Calculated properties

Q: What does HSE06 give for Ba2Sr2Se3Te (No. 47) (+2% biaxial strain parallel to (001), zero out-of-plane strain)?
A: The mean distance to the nearest neighbour is 3.292 Å, the shortest distance from Ba to its first shell of neighbours is 3.248 Å and the longest distance from Ba to its first shell of neighbours is 3.418 Å.

Q: What does r²SCAN+D3(BJ) give for chromium dioxide (No. 160) (in the unit cell of MoO2)?
A: The mean distance to the nearest neighbour is 1.966 Å and the mean distance from the Cr site to its 6 nearest neighbours is 1.966 Å.

Task: estimate the PBEsol result for VFeCoNi (No. 47) (in the unit cell of VFeCoAg) (remark: doubtful).
Answer: mean distance to the nearest neighbour 2.544 Å and mean distance from the Ni site to its 12 nearest neighbours 2.600 Å

Q: What does PBEsol give for MnNi3 (P63/mmc)?
A: The mean distance to the nearest neighbour is 2.451 Å, the lattice constant a is 4.954 Å, the lattice constant c is 4.044 Å and the mean distance from the Ni site to its 12 nearest neighbours is 2.475 Å.

Task: estimate the HSE06 result for alpha-gallium oxide (+2.4% biaxial strain parallel to (10-10), zero out-of-plane strain).
Answer: mean distance to the nearest neighbour 1.946 Å, shortest distance from O to its first shell of neighbours 1.941 Å and longest distance from O to its first shell of neighbours 2.134 Å

Q: What does r2SCAN give for Mo3Te4 (R-3) (+1.6% biaxial strain in the (11-20) plane, other dimensions held)?
A: The mean distance to the nearest neighbour is 2.720 Å, the shortest distance from Te to its first shell of neighbours is 2.737 Å and the longest distance from Te to its first shell of neighbours is 2.949 Å.

Task: estimate the r2SCAN result for In5P2Sb3 (Imm2) (on the lattice of In5As2Sb3).
Answer: mean distance to the nearest neighbour 2.685 Å and mean distance from the P site to its 4 nearest neighbours 2.636 Å

Task: estimate the HSE06 result for rock-salt YN (Fm-3m) (+1.12% shear strain between [001] and [110]).
Answer: mean distance to the nearest neighbour 2.441 Å, shortest distance from Y to its first shell of neighbours 2.441 Å and longest distance from Y to its first shell of neighbours 2.441 Å

Task: estimate the r2SCAN result for Ca2AuCu4As3 (No. 115) (+2.4% biaxial strain parallel to (001), zero out-of-plane strain).
Answer: mean distance to the nearest neighbour 2.602 Å, shortest distance from Cu to its first shell of neighbours 2.362 Å and longest distance from Cu to its first shell of neighbours 2.553 Å

Q: What does r2SCAN give for Hf4CoNi3Si4 (No. 25) (in the unit cell of V4CoNi3Si4)?
A: The mean distance to the nearest neighbour is 2.265 Å and the mean distance from the Hf site to its first shell of neighbours is 2.607 Å.

Q: What does HSE06 give for BaSrSc4O8 (No. 162) (in the unit cell of BaSrAl4O8)?
A: The mean distance to the nearest neighbour is 1.985 Å and the mean distance from the Sc site to its 4 nearest neighbours is 1.887 Å.

Task: estimate the r2SCAN result for Ru4Cu3Al3 (Cm) (+1.6% biaxial strain in the (001) plane, other dimensions held).
Answer: mean distance to the nearest neighbour 2.578 Å, shortest distance from Ru to its first shell of neighbours 2.579 Å and longest distance from Ru to its first shell of neighbours 2.936 Å